r2SCAN+rVV10 gives a-As50Sn7Te43 (remark: a learned potential made the glass) a dens. of 5.407 g cm⁻³, a Young's modulus of 21.1 GPa, an average number of nearest neighbors per atom of 2.72, an average bond distance of 2.670 Å and a formation energy per atom of 0.0771 eV per atom.